We ran r²SCAN+rVV10 on calcium platinum phosphide (CaPt₃P) [P4/nmm, No. 129] and found that its density is 12.53 g/cm³, its energy above competing phases is -55 meV/atom, its cohesive energy is 5.77 eV/atom and its states at Fermi level is 0.46 per eV per atom. We ran r²SCAN+D4 on bismuth bromide (BiBr₃) [C2/m, No. 12] and found that its holes' least distance to the next band, among the states near their edge is 0.00 eV, its hole mass in the lightest direction is 1.54 mₑ, its hole mass in the heaviest direction is 3.24 mₑ, its holes' distance to the next band at their edge is 0.20 eV and its mean hole mass within the layers is 2.83 mₑ. When strontium beryllium nitride (Sr₂BeN₂) [I4/mmm, No. 139] (temperature: 300, bands: hse06, carriers: holes, doping: 19) is calculated with strained cells' stresses (r²SCAN+rVV10), the longitudinal modulus, as AMSET was given it is 120 GPa. We ran r²SCAN+rVV10 on LiBeB₂N₃ [Cmcm, No. 63] and found that its density is 2.13 g/cm³, its energy above competing phases is 12 meV/atom and its cohesive energy is 5.88 eV/atom. We ran r2SCAN on niobium molybdenum boride (NbMoB₄) [Immm, No. 71] and found that its formation energy is -0.52 eV/atom. We ran r2SCAN on NiAl3Ge [R-3m] and found that its density is 4.15 g/cm³, its energy above competing phases is 291 meV/atom, its cohesive energy is 3.90 eV/atom and its states at Fermi level is 0.43 per eV per atom. We ran HSE06 on potassium niobium tungsten oxide (KNbWO₆) [Ima2, No. 46] and found that its volume is 15.7 Å³/atom. We ran r²SCAN+rVV10 on SrSbI [P4/nmm, No. 129] and found that its net magnetic moment is 0.00 μB/atom. When CrB-type ScGa is calculated with PBEsol, the formation energy is -0.64 eV/atom. We ran rev-vdW-DF2 on Y₂O₂S [P6₃/mmc, No. 194] and found that its formation energy is -3.38 eV/atom. When SrPtGe3 [I4mm] is calculated with r2SCAN, the density is 8.07 g/cm³, the energy above competing phases is -25 meV/atom, the cohesive energy is 4.48 eV/atom and the states at Fermi level is 0.30 per eV per atom. We ran r²SCAN+rVV10 on the Ac-Pb-Bi compound Ac₄PbBi₃ [Pm3̄m, No. 221] and found that its formation energy is -1.11 eV/atom.